bare (100) face of TiN, reaction RuO4 → RuO4* (between the inhibitors) at a full inhibitor layer of acetylacetone (enol) (bound by Hacac → C5H7O2* + ½ H2; 3.4 per nm²), 1.78 nm² cell, gas at 10 Pa by transition-state theory on rev-vdW-DF2//r2SCAN+rVV10 (remark: not checked against measurements; each molecule is taken to wait as the bound ion; from a constrained structure, not a true saddle; the top may be a constrained point on the way into the layer; with estimated vibrations) → log10 of the reaction probability per surface collision at 250 °C -2.2
LiNbO3-type lithium metatantalate, molybdenum interstitial by HSE06 (remark: a lower state may be missing; the guest may have taken a host atom's site; this method missed its lab check on levels) → no-phonon line energy for electron trapping by the defect in charge state +5 2.84 eV, structural relaxation energy after a defect of charge +5 captures an electron 1.14 eV, mean phonon energy of the q → q − 1 electron-capture transition with q = +5 80 meV, Huang–Rhys factor (lower bound) for electron capture in the +5 charge state 14.3, classical barrier for nonradiative electron capture in the +5 charge state 0.63 eV, E_em (radiative e⁻ capture, initial charge +5) 1.69 eV
amorphous oxide with a metal composition of In:Ga:Zn = 5:1:3, In atom (bonded to 6 O; 3.99 Å from the defect) at an O vacancy (charge +2; the missing O was bonded to 2 In, 1 Ga and 1 Zn; nearest metals In at 2.3 Å, In at 2.3 Å, Zn at 2.5 Å, Ga at 2.9 Å and In at 3.3 Å) by r2SCAN (remark: such values missed their lab check, which had only other elements; a learned potential made the glass; the structure isn't a minimum in HSE06; includes a lasting rearrangement of the glass) → ¹¹⁵In NMR quadrupolar coupling parameter C_Q -91 MHz, quadrupolar asymmetry 0.20
interstitial Sn in amorphous Ti₄₂C₁₇N₄₁, relaxed from the largest voids, mean over sites by r2SCAN (remark: a learned potential made the glass) → Bader charge of Sn at rest 0.72 e, atomic volume of Sn at its relaxed site from Bader analysis 21.1 Å3, magnetic moment of Sn at rest (not at a saddle point) 0.0 Bohr magnetons, minimum interatomic distance to Sn at its resting site 2.21 Å
dissociation of adsorbed cyclo[CH₂CH₂CH₂CHCH] into cyclo[CH₂CH₂CHCHCH]* and H* on Mo(111) by r2SCAN+rVV10//rev-vdW-DF2 (remark: the same calculation in rev-vdW-DF2 missed its lab check) → activation barrier relative to the adsorbed reactant 0.27 eV, TS energy vs. gas-phase reactant -1.70 eV
wurtzite gallium mononitride, manganese-for-gallium substitution, charge +2, spin 1, about C3v symmetry, nucleus: Ga with 4 N at 1.94 to 1.96 Å, 5.53 Å from the atom with the most spin, mean of 6 alike by r2SCAN on HSE06 geometries → ⁶⁹Ga quadrupolar coupling constant C_Q 4.80 MHz, site spin magnetisation (Voronoi-cell integration) 0.000 electrons
RuCp2 adsorbed on Ru(0001) precovered with 7.5 H per nm², 1.59 nm² cell by RPBE//rev-vdW-DF2 (remark: the same calculation in rev-vdW-DF2 missed its lab check on clean surfaces) → adsorbate binding energy (negative = attractive) 0.62 eV, adsorption energy relative to that on the clean surface (positive = destabilized) 0.12 eV
gas-phase ion-pair dissociation e⁻ + C₂HF → C₂H⁺ + F⁻ + e⁻, parent molecule: fluoroacetylene by r2SCAN-D4//ωB97X-D3(BJ) (remark: not checked against measurements) → thermodynamic threshold (T = 0 K) 13.59 eV